Relaxed structures from a DFT study of these cases:
- the reaction Pd* + Cl* + CF3COOH(g) → Pd(CF3COO)* + HCl(g) at a top Pd atom (originally bonded to 4 Cl) on α-PdCl2(110)
- the reaction Pd(CF3COO)* + Cl* → Pd vacancy + PdCl(CF3COO)(g) at a top Pd atom (originally bonded to 4 Cl) on α-PdCl2(110)
- the reaction Pd* + 2 Cl* → Pd vacancy + PdCl2(g) at a top Pd atom (originally bonded to 4 Cl) on α-PdCl2(110)
- the reaction Pd* + 2 Cl* + CF3COOH(g) → Pd vacancy + PdCl(CF3COO)(g) + HCl(g) at a top Pd atom (originally bonded to 4 Cl) on α-PdCl2(110)
- the vacancy left by removing a top Pd atom (originally bonded to 4 Cl) and 2 Cl on α-PdCl2(110)
- the etch reaction PdCl2(s) + CF3COOH(g) → PdCl(CF3COO)(g) + HCl(g) of bulk PdCl2 (Pnnm)
- a top Pd atom (originally bonded to 4 Cl) carrying 1 CF3COO (the surface has 1 Cl fewer) on α-PdCl2(110)

They can include metastable forms and reference structures, such as a clean host or a free molecule. Learned potentials proposed many of the starting structures, and made any amorphous part.

A slab (2 C, 47 Cl, 3 F, 2 O and 24 Pd atoms), relaxed in r2SCAN+rVV10 with the first 20 atoms held:
78
Lattice="13.2985 0 0 6.4494 11.6299 0 0 0 30" pbc="T T F"
Cl 9.604 1.729 6
Cl 7.892 4.637 6
Cl 6.179 7.544 6
Cl 17.766 10.452 6
Cl 6.134 1.641 6.928
Cl 4.422 4.548 6.93
Cl 16.008 7.456 6.928
Cl 14.296 10.364 6.93
Pd 11.44 0.853 7.105
Pd 3.921 2.296 7.088
Pd 9.727 3.76 7.105
Pd 15.507 5.203 7.088
Pd 8.015 6.668 7.105
Pd 13.795 8.111 7.088
Pd 6.303 9.575 7.104
Pd 12.083 11.018 7.088
Cl 3.413 0.039 7.16
Cl 1.701 2.946 7.162
Cl 13.287 5.854 7.16
Cl 11.575 8.761 7.162
Cl 0.015 0.002 8.152
Cl 11.605 2.903 8.152
Cl 9.886 5.813 8.153
Cl 8.177 8.719 8.152
Cl 8.514 1.099 9.496
Cl 6.81 4.006 9.529
Cl 5.108 6.904 9.524
Cl 16.687 9.802 9.496
Cl 5.12 1.057 10.374
Cl 15.003 6.854 10.369
Pd 10.391 0.234 10.539
Cl 13.296 9.776 10.536
Pd 8.691 3.146 10.563
Cl 12.288 5.26 10.58
Pd 6.984 6.059 10.58
Pd 12.792 7.517 10.555
Pd 5.266 8.965 10.56
Pd 11.076 10.431 10.556
Cl 8.858 11.086 10.58
Pd 2.917 1.71 10.66
Cl 3.424 3.963 10.713
Pd 14.506 4.612 10.659
Cl 10.579 8.177 10.74
Cl 14.025 2.374 11.018
Cl 10.572 2.278 11.599
Cl 8.864 5.198 11.624
Cl 7.147 8.123 11.619
Cl 18.716 11.03 11.598
Cl 7.541 0.518 13.035
Cl 15.705 9.238 13.036
Cl 5.803 3.412 13.09
Cl 4.104 6.322 13.076
Cl 4.206 0.364 13.874
Cl 13.955 6.39 13.853
Cl 7.83 10.687 13.943
Cl 11.443 4.553 13.953
Pd 11.722 6.877 14.009
Pd 9.998 9.804 14.01
Pd 7.723 2.578 14.073
Pd 6.025 5.498 14.066
Pd 17.598 8.401 14.068
Pd 15.886 11.305 14.055
Cl 9.494 7.536 14.233
Cl 12.193 9.126 14.159
Pd 13.635 4.242 14.632
Pd 2.17 1.115 14.658
Cl 9.594 1.717 15.127
Cl 7.898 4.631 15.122
Cl 6.182 7.559 15.114
Cl 17.748 10.453 15.127
Cl 13.413 2.015 15.223
O 15.415 4.5 15.532
O 3.241 2.523 15.607
C 3.016 3.715 15.888
F 5.219 3.775 16.807
F 4.111 5.634 16.795
C 4.007 4.314 16.924
F 3.539 4.042 18.15

A slab (2 C, 47 Cl, 3 F, 2 O and 24 Pd atoms), relaxed in r2SCAN+rVV10 with the first 20 atoms held:
78
Lattice="13.2985 0 0 6.4494 11.6299 0 0 0 30" pbc="T T F"
Cl 9.604 1.729 6
Cl 7.892 4.637 6
Cl 6.179 7.544 6
Cl 17.766 10.452 6
Cl 6.134 1.641 6.928
Cl 4.422 4.548 6.93
Cl 16.008 7.456 6.928
Cl 14.296 10.364 6.93
Pd 11.44 0.853 7.105
Pd 3.921 2.296 7.088
Pd 9.727 3.76 7.105
Pd 15.507 5.203 7.088
Pd 8.015 6.668 7.105
Pd 13.795 8.111 7.088
Pd 6.303 9.575 7.104
Pd 12.083 11.018 7.088
Cl 3.413 0.039 7.16
Cl 1.701 2.946 7.162
Cl 13.287 5.854 7.16
Cl 11.575 8.761 7.162
Cl 11.595 2.905 8.162
Cl 9.886 5.807 8.162
Cl 8.167 8.716 8.164
Cl 6.456 11.622 8.163
Cl 8.563 1.11 9.522
Cl 6.847 4.023 9.522
Cl 5.126 6.92 9.541
Cl 16.713 9.831 9.539
Cl 3.377 3.935 10.338
Cl 13.252 9.748 10.34
Cl 5.097 1.032 10.436
Pd 2.878 1.684 10.546
Pd 11.042 10.404 10.548
Pd 10.414 0.246 10.613
Cl 13.958 2.336 10.647
Pd 8.704 3.155 10.599
Pd 14.471 4.595 10.609
Pd 6.989 6.06 10.614
Cl 14.978 6.85 10.564
Pd 12.76 7.5 10.61
Cl 10.537 8.148 10.65
Pd 5.271 8.964 10.619
Cl 8.831 11.062 10.758
Cl 12.282 5.263 10.959
Cl 10.567 2.3 11.677
Cl 8.86 5.198 11.677
Cl 7.131 8.104 11.696
Cl 18.721 11.01 11.693
Cl 7.472 0.45 12.942
Cl 5.74 3.39 12.941
Cl 4.02 6.281 12.996
Cl 15.619 9.177 12.992
Cl 2.18 3.46 13.742
Cl 12.261 8.926 13.75
Cl 4.172 0.483 13.953
Pd 7.605 2.508 13.992
Pd 5.897 5.423 14.025
Pd 15.779 11.234 14.024
Pd 1.932 1.149 14.059
Pd 17.479 8.323 14.058
Pd 10.118 9.83 14.061
Cl 13.007 1.665 14.297
Cl 9.491 7.635 14.295
Cl 7.96 10.545 14.435
Pd 13.478 3.864 14.838
Pd 11.641 6.974 14.832
Cl 9.439 1.647 15.106
Cl 7.739 4.531 15.105
Cl 13.782 6.142 15.141
Cl 6.001 7.433 15.175
Cl 17.587 10.349 15.171
O 10.79 5.694 16.13
O 11.962 3.743 16.153
C 11.124 4.572 16.558
C 10.411 4.157 17.879
F 10.302 2.837 17.984
F 9.202 4.698 17.976
F 11.16 4.604 18.899

A slab (2 C, 47 Cl, 3 F, 2 O and 24 Pd atoms), relaxed in r2SCAN+rVV10 with the first 20 atoms held:
78
Lattice="13.2985 0 0 6.4494 11.6299 0 0 0 30" pbc="T T F"
Cl 9.604 1.729 6
Cl 7.892 4.637 6
Cl 6.179 7.544 6
Cl 17.766 10.452 6
Cl 6.134 1.641 6.928
Cl 4.422 4.548 6.93
Cl 16.008 7.456 6.928
Cl 14.296 10.364 6.93
Pd 11.44 0.853 7.105
Pd 3.921 2.296 7.088
Pd 9.727 3.76 7.105
Pd 15.507 5.203 7.088
Pd 8.015 6.668 7.105
Pd 13.795 8.111 7.088
Pd 6.303 9.575 7.104
Pd 12.083 11.018 7.088
Cl 3.413 0.039 7.16
Cl 1.701 2.946 7.162
Cl 13.287 5.854 7.16
Cl 11.575 8.761 7.162
Cl 0.028 0.004 8.134
Cl 11.59 2.903 8.168
Cl 9.888 5.808 8.159
Cl 8.165 8.715 8.167
Cl 8.517 1.079 9.537
Cl 6.829 4.015 9.497
Cl 16.751 9.85 9.452
Cl 5.089 6.9 9.552
Cl 3.388 3.949 10.371
Cl 13.271 9.752 10.37
Cl 5.111 1.044 10.486
Pd 10.417 0.248 10.565
Pd 2.892 1.695 10.558
Cl 13.971 2.352 10.619
Pd 8.674 3.137 10.587
Pd 14.482 4.605 10.633
Pd 6.968 6.047 10.599
Cl 14.985 6.861 10.618
Pd 12.768 7.508 10.633
Cl 10.549 8.16 10.63
Pd 5.279 8.969 10.572
Pd 11.059 10.415 10.559
Cl 8.848 11.07 10.74
Cl 12.283 5.264 10.947
Cl 8.849 5.186 11.643
Cl 18.775 11.044 11.578
Cl 10.521 2.277 11.682
Cl 7.103 8.084 11.693
Cl 15.758 9.287 12.851
Cl 7.446 0.466 13.038
Cl 5.777 3.414 12.972
Cl 3.992 6.288 13.064
Cl 2.36 3.361 13.858
Cl 12.295 9.084 13.873
Pd 1.893 1.102 14.015
Cl 12.985 1.818 14.03
Pd 17.529 8.374 14.027
Pd 10.087 9.785 14.032
Pd 15.823 11.281 14.019
Cl 4.111 0.426 14.073
Pd 7.61 2.529 14.071
Pd 5.88 5.436 14.091
Cl 9.629 7.514 14.059
Pd 13.473 4.044 14.275
Pd 11.807 6.851 14.331
Cl 7.882 10.465 14.272
Cl 11.279 4.635 14.69
O 13.735 6.101 14.68
Cl 17.723 10.445 15.044
Cl 9.398 1.624 15.23
Cl 7.745 4.57 15.154
Cl 5.96 7.44 15.247
C 14.578 6.33 15.676
F 14.681 8.714 15.756
O 15.482 5.603 15.981
C 14.339 7.637 16.48
F 13.049 7.763 16.834
F 15.072 7.63 17.582

A slab (2 C, 47 Cl, 3 F, 2 O and 24 Pd atoms), relaxed in r2SCAN+rVV10 with the first 20 atoms held:
78
Lattice="13.2985 0 0 6.4494 11.6299 0 0 0 30" pbc="T T F"
Cl 9.604 1.729 6
Cl 7.892 4.637 6
Cl 6.179 7.544 6
Cl 17.766 10.452 6
Cl 6.134 1.641 6.928
Cl 4.422 4.548 6.93
Cl 16.008 7.456 6.928
Cl 14.296 10.364 6.93
Pd 11.44 0.853 7.105
Pd 3.921 2.296 7.088
Pd 9.727 3.76 7.105
Pd 15.507 5.203 7.088
Pd 8.015 6.668 7.105
Pd 13.795 8.111 7.088
Pd 6.303 9.575 7.104
Pd 12.083 11.018 7.088
Cl 3.413 0.039 7.16
Cl 1.701 2.946 7.162
Cl 13.287 5.854 7.16
Cl 11.575 8.761 7.162
Cl 9.904 5.823 8.13
Cl 0.011 -0.001 8.158
Cl 11.594 2.896 8.168
Cl 8.164 8.712 8.17
Cl 6.882 4.044 9.443
Cl 8.509 1.091 9.538
Cl 16.711 9.823 9.494
Cl 5.08 6.896 9.564
Cl 5.101 1.045 10.367
Cl 14.981 6.846 10.366
Cl 13.278 9.762 10.49
Pd 10.387 0.232 10.585
Pd 2.896 1.693 10.634
Pd 8.708 3.159 10.56
Cl 3.406 3.945 10.623
Pd 14.488 4.599 10.632
Cl 12.269 5.247 10.612
Pd 6.99 6.064 10.572
Pd 12.771 7.505 10.556
Pd 5.251 8.957 10.602
Pd 11.059 10.419 10.559
Cl 8.839 11.066 10.626
Cl 10.559 8.169 10.743
Cl 13.997 2.358 10.952
Cl 8.908 5.236 11.566
Cl 18.715 11.023 11.639
Cl 10.529 2.263 11.682
Cl 7.091 8.082 11.705
Cl 5.923 3.451 12.833
Cl 7.454 0.449 13.044
Cl 15.683 9.192 12.966
Cl 4.003 6.219 13.098
Cl 4.045 0.515 13.869
Cl 13.968 6.229 13.852
Pd 7.686 2.534 14.014
Cl 11.321 4.643 14.02
Pd 5.964 5.43 14.033
Pd 11.766 6.919 14.017
Pd 10.036 9.875 14.032
Pd 17.489 8.294 14.1
Cl 12.251 9.187 14.082
Cl 7.828 10.577 14.055
Pd 15.791 11.222 14.071
Pd 1.856 1.172 14.328
Pd 13.503 3.987 14.276
Cl 9.561 7.617 14.275
Cl 12.958 1.782 14.692
O 2.132 3.222 14.686
Cl 7.885 4.605 15.029
Cl 17.648 10.353 15.145
Cl 9.409 1.591 15.238
Cl 5.969 7.386 15.27
F 4.859 2.816 15.699
C 2.693 3.827 15.723
O 15.712 4.932 16.097
C 3.779 3.01 16.472
F 3.304 1.806 16.838
F 4.162 3.654 17.563

A molecule (2 C, 1 Cl, 3 F, 2 O and 1 Pd atoms), relaxed in r2SCAN+rVV10:
9
pbc="F F F"
Pd -0.978 -0.593 2.062
Cl -0.752 -0.133 4.19
O 0.347 0.443 0.955
C -0.111 -0.094 -0.103
C 0.503 0.253 -1.465
F 1.396 1.229 -1.348
F -0.456 0.637 -2.309
F 1.105 -0.828 -1.97
O -1.054 -0.914 -0.011

A molecule (2 C, 1 Cl, 3 F, 2 O and 1 Pd atoms), relaxed in r2SCAN+rVV10:
9
pbc="F F F"
Pd 1.931 -0.289 -1.321
Cl 2.478 -0.396 -3.438
O -0.046 0.009 -1.089
C 0.097 0.002 0.176
C -1.145 0.172 1.061
F -0.795 0.25 2.339
F -1.802 1.282 0.719
F -1.961 -0.873 0.895
O 1.243 -0.156 0.658
